* aqueous cleavage of the Si-O bond of Si(CH3)2-O in the ring Si(CH3)2O(SiH2O)2 (a cluster model of a low-k organosilicate) by acid hydrolysis with H3O⁺, direct reaction in 1 M etchant without forming an adduct, 3 extra explicit solvent waters: ωB97M-V/SMD//B3LYP-D4 (remark: this method missed its lab check; probably too high, as the hydronium must stay beside the bond) Gibbs energy barrier at 25 °C (largest rise from the reactants or any minimum reached first) 100.3 kJ/mol, log10 of the Eyring rate per bond in s⁻¹ (25 °C, 1 mol/L of etchant) -4.8, log10 of the second-order Eyring rate constant per bond in L mol⁻¹ s⁻¹ (25 °C, dilute limit) -4.8
* the aqueous cleavage of the Si-Si bond of SiF-Si at a corner of a ten-atom cage cut from silicon and capped with H, as on a (111) face (a cluster model of silicon) by OH⁻, 3 further explicit waters, etchant at 1 mol/L, associative path: PBE0-D3(BJ)/SMD//B3LYP-D4 (remark: this method missed its lab check) Gibbs energy barrier at 25 °C (largest rise from the reactants or any minimum reached first) 51.9 kJ/mol, log10 of the Eyring rate per bond in s⁻¹ (25 °C, 1 mol/L of etchant) 3.7
* the aqueous cleavage of the Si-N bond of Si(NH2)2(OH)-N(SiH3)2 (a cluster model of silicon nitride) by water (helped by H3PO4), 3 further explicit waters, etchant at 1 mol/L, associative path: LC-ωPBE-D3(BJ)/SMD//B3LYP-D4 (remark: this method missed its lab check; probably overstates the barrier, as another protonated group would leave first; ωB97M-V's Si-N barriers are far below those from measured etch rates) Gibbs energy barrier at 25 °C (largest rise from the reactants or any minimum reached first) 64.5 kJ/mol, log10 of the Eyring rate per bond in s⁻¹ (25 °C, 1 mol/L of etchant) 1.5
* the aqueous cleavage of the Si-O bond of Si(OSi(OH)3)(OH)2-OSi(OH)3 (a cluster model of SiO2) by H3PO4, 3 further explicit waters, etchant at 1 mol/L, an alternative to the lowest path found, associative path: r²SCAN-D4/SMD//B3LYP-D4 (remark: this method missed its lab check) Gibbs energy barrier at 25 °C (largest rise from the reactants or any minimum reached first) 57.7 kJ/mol
* aqueous cleavage of the Ge-H bond of GeH(GeH3)2-H (a cluster model of germanium) by two HF, 3 extra explicit H2O, [preassociated etchant] = 1 M, direct route, no adduct: r²SCAN-D4/SMD//B3LYP-D4 (remark: this method missed its lab check; ωB97M-V's barriers for Ge and SiGe are far above those from measured etch rates) Gibbs energy barrier at 25 °C (largest rise from the reactants or any minimum reached first) 125.3 kJ/mol, log10 of the Eyring rate per bond in s⁻¹ (25 °C, 1 mol/L of preassociated etchant) -9.2
* cleavage of the Si–O bond by aqueous F⁻ in the Si(OSiH3)2(OCH3)-OSiH3 cluster model of SiO2, extra explicit waters: 3, etchant: 1 M, mechanism: associative: ωB97M-V/SMD//B3LYP-D4 (remark: this method missed its lab check) Gibbs energy barrier at 25 °C (largest rise from the reactants or any minimum reached first) 78.6 kJ/mol, log10 of the Eyring rate per bond in s⁻¹ (25 °C, 1 mol/L of etchant) -1.0, log10 of the second-order Eyring rate constant per bond in L mol⁻¹ s⁻¹ (25 °C, dilute limit) -1.0
* oxidation by the HO2⁻ anion in water of the Si-Ge bond in a Si(OSiH3)(GeH3)2-GeH3 cluster representing SiGe with a native oxide layer, reactants plus 3 explicit H2O, etchant conc. 1 M, multistep oxidative route: r²SCAN-D4/SMD//B3LYP-D4 (remark: this method missed its lab check; rough, as its top isn't a saddle; ωB97M-V's barriers for Ge and SiGe are far above those from measured etch rates) Gibbs energy barrier at 25 °C (largest rise from the reactants or any minimum reached first) 25.3 kJ/mol, log10 of the Eyring rate per bond in s⁻¹ (25 °C, 1 mol/L of etchant) 8.4
* the aqueous cleavage of the Si-N bond of Si(NHSiH3)2(OH)-NHSiH3 (a cluster model of silicon nitride) by H3PO4 with H3O⁺, 3 further explicit waters, etchant at 1 mol/L, its parts already together, associative path: PBE0-D3(BJ)/SMD//B3LYP-D4 (remark: this method missed its lab check; ωB97M-V's Si-N barriers are far below those from measured etch rates) Gibbs energy barrier at 25 °C (largest rise from the reactants or any minimum reached first) 36.7 kJ/mol, log10 of the Eyring rate per bond in s⁻¹ (25 °C, 1 mol/L of preassociated etchant) 6.4